Calculated properties

HSE06 (relaxed in HSE06) run on interstitially incorporated O2 molecule in amorphous-phase In2O3, at a site next to a void, relaxing in charge state 0 to triplet O2 with one O not bonded to any metal and the other bonded to In at 2.62 Å, Fermi level at the CBM, relative to O2 gas (remark: a learned potential made the glass; not checked against measurements, and a related check on crystals missed; without dispersion; one site in one model) finished: E_f (q = 0) = 1.39 eV, E_f (q = -1) = 1.31 eV, E_f (q = -2) = 0.77 eV
RPBE ΔSCF on r²SCAN+rVV10 geometries run on pristine RuAl (110) facet, surface Al atom (bonded to 6 Ru and Al, and to N and Si of the adsorbate; 0.2 Å above the adsorbate-free surface's top heavy atom) beside reacted SiH3(NEt2) (split into C4H11NSi (on Al and Ru) and 2 × H (on Ru)), areal coverage of 1.00 per square nanometer (remark: its lab check passed, but had no case like this; other products may be lower) finished: ΔEB(Al 2p3/2) relative to the substrate line = 0.63 eV
CCSD(T)//ωB97X-D3(BJ) run on gas-phase dissociative electron attachment e⁻ + BiPh → Bi + Ph⁻ (remark: not checked against measurements) finished: thermodynamic threshold energy at 0 K = 1.06 eV
DFT-LDA run on polar o-ZrO2 with 6.25% of the cations replaced by Y and 1.56% of the O sites left vacant as compensation, (111) thin film under +2% epitaxial strain, equal biaxial, one Zr30Y2O63 SQS supercell, single-domain, Cartesian 1 along the longest lattice vector of the polar cell, 3 along +P with fluorite as the zero of polarization (remark: not checked against measurements) finished: effective piezoelectric coefficient d33,f of a clamped film along the film normal = 1.78 pm/V
r2SCAN meta-GGA run on fluorine-on-oxygen substitutional defect in amorphous indium-gallium-zinc oxide (In:Ga:Zn molar ratio of 3:1:2), O site originally coordinated by two Zn at 1.96 and 2.05 Å and two In at 2.11 and 2.31 Å (remark: a learned potential made the glass; not checked against measurements; one site in one model) finished: ΔE_rxn of O vacancy filling (½F2 reference, charge 0 → +1, EF = EC, negative when favored) = -5.26 eV, ΔE_rxn of O vacancy filling (½F2 reference, charge +2 → +1, EF = EC, negative when favored) = -4.25 eV
PBE0-D3(BJ)//ωB97X-D3(BJ) run on gas-phase reaction e + LaBr2(NH2) → NH2⁺ + LaBr2 + 2e (remark: not checked against measurements) finished: thermodynamic threshold energy at 0 K = 15.23 eV
r²SCAN ΔSCF on r²SCAN+rVV10 geometries run on bare β-Si3N4(0001), Si atom (in C3H9Si; bonded to 3 C, and to N of the surface) of the adsorbed product of the step SiMe3(NMe2) → SiMe3* + NMe2*, coverage 0.67 per nm² (remark: not checked against measurements; the surface is metastable, as it has a lower form; the product may have lower forms) finished: ΔBE(Si 2p3/2) vs. Si bonded to N and 3 C in Me3SiNMe2(g) = 0.80 eV, initial-state part of the Si 2p3/2 shift (relative to Si bonded to N and 3 C in gaseous SiMe3(NMe2)) = 2.10 eV, final-state (screening) part of the Si 2p3/2 shift (relative to Si bonded to N and 3 C in gaseous SiMe3(NMe2)) = -1.30 eV
DFT (PBEsol) run on wurtzite-structure GaN with 25% of its cation sites occupied by Sc, (0001) film, in-plane biaxial strain +2%, a single quasi-random Ga36Sc12N48 configuration (remark: not checked against measurements) finished: unit-cell parameter a = 3.334 angstrom, cell parameter c = 5.100 angstrom
r²SCAN + Landauer transport run on a fault with a vector of about [0 -0.15 0.33], which began as the W-rich antiphase boundary on (0 0 1) with displacement vector 1/3[0 0 1] in C11b WSi2 (remark: this method missed its lab check on pure metals' clean boundaries; it slid to another displacement vector as it relaxed; sensitive to the cell, as the crystal has few channels) finished: resistance-area product = 7.73 fΩ m², average probability of electron reflection = 51.2 %, Landauer conductance per unit area = 0.06625 ×10¹⁵ S/m²
optB88-vdW//rev-vdW-DF2 run on AlCu [C2/m], (100) surface, outer planes as cut: Al/Cu/AlCu/Cu at depths of 0.0/0.1/1.2/2.3 Å, axes: 12.1 × 4.1 × 6.9 Å (remark: not checked against measurements) finished: work function Φ = 4.31 eV
transition-state theory on optB88-vdW//r²SCAN+rVV10 run on amorphous SiO2 surface bearing 4.1 OH groups per nm², reaction C5H9O2* + H2O → tBuCOOH + OH* at a full inhibitor layer of pivalic acid (bound by tBuCOOH + OH* → C5H9O2* + H2O; 2.8 per nm²), 1.45 nm² periodic slab, gas held at 10 Pa (remark: r2SCAN+rVV10 missed its lab check on layers' densities and losses; a higher saddle may lie on the way; one patch of a glass that a learned potential made; the slab has a lower form) finished: Arrhenius activation energy at 250 °C, relative to the adsorbed state = 0.77 eV, log k (base 10, k in s⁻¹) for the surface reaction from the adsorbed state at 250 °C = 3.1, log10(k_rev/s⁻¹) at 250 °C = 5.5, log10 of the reactive uptake coefficient at 250 °C = -7.2
PBEsol on rescaled r²SCAN geometries run on Ta [Im-3m], free-standing 1.17 nm thick (110) film, 5 atomic layers, with 6.5 O atoms/nm² adsorbed in an ordered layer on the top face finished: density of states at the Fermi energy per conductor atom = 1.26 states/(eV atom)
RPBE//rev-vdW-DF2 run on MoO2Cl2* → MoO2Cl* + Cl* on Si-terminated tetragonal MoSi2(112) with 8.1 Cl/nm² preadsorbed, slab area 1.24 × 10⁻¹⁴ cm² per cell (remark: the layer has a lower arrangement that the search missed; the surface itself rearranges; the layer rearranges into a higher form than its reference, and a lower one may exist; may include a further rebuilding of the surface; no saddle was found on the path) finished: peak energy of the proposed reaction pathway with respect to the gaseous reactant = 2.21 eV, change in energy of the proposed path's highest point on going from the clean to the covered surface, both measured from the gas = 3.42 eV
HSE06 on r²SCAN+rVV10 geometries run on Pbcn Hf0.5Zr0.5O2 with Sn on 6.25% of the cation sublattice and 1.56% of the O sublattice vacant, uncompensated, zero stress, one Hf15Zr15Sn2O63 special quasirandom structure (SQS) (remark: not checked against measurements) finished: calculated band gap Eg (counting any defect levels) = 4.17 eV
CCSD(T)//ωB97X-D3(BJ) run on gas-phase proton-transfer reaction HfCl4 + HCOOH → Hf(HCOO)Cl3 + HCl (remark: the same calculation in ωB97M-V missed its lab check on transition metals' reaction enthalpies) finished: enthalpy change of the reaction at 298 K = -10.8 kJ/mol
PBEsol + non-self-consistent spin-orbit coupling on rescaled r²SCAN geometries run on Ir [Fm-3m], suspended (111)-oriented film, 1.11 nm in thickness,, 5 layers of atoms, upper face decorated with ordered fluorine adatoms (7.8 nm⁻²), J ∥ [1-21], T = 300 K (remark: not checked against measurements) finished: conductance per unit width in the ballistic limit = 21.1 G₀/nm, G_ballistic/A = 1.48 ×10¹⁵ S/m², area-normalized ballistic conductance relative to bulk = 0.768, CRTA conductivity divided by the bulk value at identical τ = 0.517, ballistic conductance ratio G/G_clean (same crystallographic direction) = 0.859
rev-vdW-DF2 run on single Te vacancy in a freestanding GaTe monolayer (remark: such values missed their lab check) finished: (0/−1) acceptor level above the valence band = 1.32 eV, (0/−1) acceptor level below the conduction band = 0.13 eV, ε(0/-1) vs. vacuum = -4.18 eV, (−1/−2) double acceptor level above the valence band = 1.87 eV, (−1/−2) double acceptor level below the conduction band = -0.42 eV, ε(-1/-2) vs. vacuum = -3.63 eV
r²SCAN+rVV10 run on H2 on Ta-ended bare θ-TaN(0001), coverage 1.12 per nm², reacted: split into 2 × H (on Ta), 1 H-H bond opened (remark: this method missed its lab check; the surface is metastable, as it has a lower form) finished: reactive adsorption energy from the gas (negative if exothermic) = -2.92 eV
PBE0-D3(BJ) run on gaseous Al(iPr-fmd)3, iPr-fmd: N,N'-diisopropylformamidinato finished: shortest Al-N bond in the coordination sphere of the central atom = 1.991 angstrom, maximum Al-N distance between the central atom and its ligands = 2.023 angstrom, intrinsic atomic orbital charge on the central Al = 1.05 e, q(Al) of the central atom from Bader analysis = 2.52 e
scalar-relativistic r²SCAN run on pair of neutral Kr and Cd atoms in vacuum, lowest electronic state found, unrestricted calculation finished: difference between the numbers of majority- and minority-spin electrons at 0.7 Å = 2, difference between the numbers of majority- and minority-spin electrons at 0.8 Å = 0.00, difference between the numbers of majority- and minority-spin electrons at 0.9 Å = 0.00, difference between the numbers of majority- and minority-spin electrons at 1 Å = 0.00, difference between the numbers of majority- and minority-spin electrons at 1.1 Å = 0.00, difference between the numbers of majority- and minority-spin electrons at 1.2 Å = 0.00
PBE0-D3(BJ)//ωB97X-D3(BJ) run on the gas-phase dissociative ionization e⁻ + SiCl2Br2 → SiClBr2⁺ + Cl + 2 e⁻ (remark: not checked against measurements) finished: thermodynamic threshold energy at 0 K = 12.20 eV
transition-state theory on ωB97M-V//r²SCAN+rVV10 run on amorphous Ta2O5 surface bearing 4.7 OH groups per nm², reaction [C2H3O2]* + MoO2Cl2 → Cl* + [C2H3O2]MoO2Cl* at a full inhibitor layer of acetic acid (bound by AcOH + OH* → C2H3O2* + H2O; 3.9 per nm²), 1.27 nm² periodic slab, gas held at 10 Pa (remark: not checked against measurements; a lower path may exist; from a constrained structure, not a true saddle; in the adsorbed product the ligand only bridges to the surface; one patch of a glass that a learned potential made; the reference layer relaxed to a lower form; the slab has a lower form; the top may be a constrained point on the way into the layer; with estimated vibrations) finished: log10(k_rev/s⁻¹) at 400 °C = 10.3
r²SCAN+rVV10//rev-vdW-DF2 run on reaction MoH2(Cp)* → MoH2* + (Cp)* on Mo/N-terminated β-Mo2N(001) (remark: this method puts whole depositions too far uphill) finished: reaction energy for separately adsorbed reactants and products = 0.69 eV
PBE0-D3(BJ)//ωB97X-D3(BJ) run on the gas-phase dissociative electron attachment e⁻ + Nb(NtBu)H → Nb(NtBu)⁻ + H (remark: not checked against measurements) finished: thermodynamic threshold energy at 0 K = 1.98 eV
harmonic transition-state theory on optB88-vdW//rev-vdW-DF2 run on the reaction cyclo[CCCH2CH2CHCHCH2CH]* + O* → cyclo[CCCH2CH2CCHCH2CH]* + OH* on Ru(0001) (remark: the same calculation in rev-vdW-DF2 missed its lab check on barriers) finished: base-10 logarithm of the per-site forward rate constant in s⁻¹ at 200 °C and unit coverages = -1.1, base-10 logarithm of the per-site forward rate constant in s⁻¹ at 300 °C and unit coverages = 1.5, base-10 logarithm of the per-site forward rate constant in s⁻¹ at 400 °C and unit coverages = 3.3, 300 °C reverse rate constant per site at unit coverages, log10(k/s⁻¹) = 5.7
B3LYP-D4/C-PCM with no outer waters run on aqueous [Sb(C2H3O2)(OH)2(H2O)], seesaw, singlet, ligand bound by 1 carboxyl O; ligand, in any protonation state: acetate finished: highest normal-mode frequency (harmonic) = 3827 1/cm
transition-state theory on rev-vdW-DF2//r²SCAN+rVV10 run on amorphous HfO2 surface bearing 6.7 OH groups per nm², full inhibitor layer of trimethylamine (bound by NMe3 → NMe3*), in-plane cell area 1.19 nm², areal density of 1.7 molecules/nm² (remark: r2SCAN+rVV10 missed its lab check on layers' densities and losses; one more molecule would fit; one patch of a glass that a learned potential made; this layer may not form) finished: log10 of the molecular desorption rate constant in s⁻¹ at 150 °C = 12.3
ωB97X-D3(BJ) run on gaseous Nb(SH)4⁻, triplet, anion of: tetrakis(sulfanyl)niobium (remark: a ground state's spin is unsure) finished: zero-point energy EZP = 0.970 eV
r²SCAN+rVV10 run on W_2 cluster on fluorinated α-Al2O3(0001) (15.3 bridging F/nm²), unreacted adsorbed state (remark: this method missed its lab check; the flat form isn't level) finished: energy of the heaped or upright form less the flat-lying form = 0.00 eV
TASK run on interstitial-type H defect near the boundary of non-crystalline Al2O3 on non-crystalline InGaZnO4, d = 2.1 Å from interface 1 into a-InGaZnO4, bonding: 1 O (q = +1), 1 Zn (q = -1) (remark: one site in one model; a metastable level in HSE06; the same calculation in HSE06 missed its lab check) finished: (0/-1) charge transition level above the VBM of amorphous InGaZnO4 = 0.78 eV
ωB97M-V//ωB97X-D3(BJ) run on gas-phase dissociation (SiMeCl2)2⁺ → CH3SiCl2SiCl2CH2 + H⁺, parent molecule: 1,1,2,2-tetrachloro-1,2-dimethyldisilane (remark: not checked against measurements) finished: ΔE_diss(0 K) = 8.72 eV
HSE06 on r²SCAN geometries run on low-density a-InGaZnO4 (ρ = 4.75 g/cm³), Ga atom (bonded to 4 O at 1.81 to 1.90 Å) (the higher in coupling of 2 such), defect-free, melt-quenched sample 8 (remark: such values missed their lab check; a learned potential made the glass) finished: C_Q(⁷¹Ga) = 27.1 MHz